First-principles data

Ta2MoSi6 (tantalum molybdenum silicide) (C222, no. 21) / r2SCAN / plasma frequency: 2.74 eV / rms Fermi velocity: 4.00 ×10⁵ m/s / resistivity times mean free path: 29.5 ×10⁻¹⁶ Ω m² / lowest plasma frequency: 2.06 eV / highest plasma frequency: 3.18 eV / resistivity times mean free path along best axis: 25.5 ×10⁻¹⁶ Ω m²
CaNiRhP2 (calcium nickel rhodium phosphide) (I-4m2, no. 119) / r2SCAN / log moment slope with log volume: 5.67 / hydrostatic bulk modulus: 133 GPa